DFT results

[MACE-MPA-0 (machine-learned potential)] ordered Ni₃Si₀.₅Ge₀.₅ in R-3m, +1% uniaxial strain along [0001]: strain-induced change in total energy = 0.976 meV per atom, stress along the uniaxial loading direction (positive for tension) = 2.800 GPa
[vdW-DF2] Sn2Ge3Se5 in Immm, +1.5% biaxial strain in the (001) plane: strain-induced change in total energy = 3.241 meV per atom, average of the two in-plane principal stresses (tension taken as positive) = 1.252 GPa
[SevenNet-l3i5 (machine-learned potential)] Ru1 Y1 in Pm-3m, -1.5% uniaxial strain along [111]: strain-induced change in total energy = 0.639 meV per atom, stress along the uniaxial loading direction (positive for tension) = -0.681 GPa
[MACE-MPA-0 (machine-learned potential)] Ga4Al2As3Sb3 in P3m1, -1.5% biaxial strain in the (0001) plane: strain-induced change in total energy = 4.336 meV per atom, average of the two in-plane principal stresses (tension taken as positive) = -1.772 GPa
[PET-OMAD-S (machine-learned potential)] ZnO (zinc monoxide) in P3m1, +3.6% biaxial strain in the (0001) plane, other dimensions held: strain-induced change in total energy = 28.91 meV per atom, average of the two in-plane principal stresses (tension taken as positive) = 10.14 GPa
[PET-OMAD-S (machine-learned potential)] Ge1 Nb1 O4 in Cmmm, -1% biaxial strain in the (001) plane: strain-induced change in total energy = 2.928 meV per atom, average of the two in-plane principal stresses (tension taken as positive) = -4.516 GPa
[PET-OMAD-S+D3(BJ) (machine-learned potential)] Mg2SnSe4 in Fd-3m, +1.6% biaxial strain in the (001) plane: strain-induced change in total energy = 2.351 meV per atom, average of the two in-plane principal stresses (tension taken as positive) = 1.065 GPa
[EAM (force field)] TiMo4 in C2/m, +2% biaxial strain in the (010) plane: strain-induced change in total energy = 14.35 meV per atom, average of the two in-plane principal stresses (tension taken as positive) = 6.927 GPa
[PET-MAD-S 1.6 (machine-learned potential)] titanite-type CaGe2O5 in C2/c, +3.6% shear strain between [100] and [010]: strain-induced change in total energy = 2.665 meV per atom, shearing stress = 2.082 GPa
[vdW-DF-cx] Sn2Si5C in I-4, +2.4% biaxial strain in the (001) plane: strain-induced change in total energy = 9.352 meV per atom, average of the two in-plane principal stresses (tension taken as positive) = 2.963 GPa
[MACE-MPA-0 (machine-learned potential)] TaNbPd4 in Cmmm, -2% biaxial strain in the (001) plane: strain-induced change in total energy = 19.47 meV per atom, average of the two in-plane principal stresses (tension taken as positive) = -10.02 GPa
[r2SCAN meta-GGA] Fe1 O1 Se1 in P2₁/c, -1.2% biaxial strain in the (100) plane: strain-induced change in total energy = 4.544 meV per atom, average of the two in-plane principal stresses (tension taken as positive) = -5.017 GPa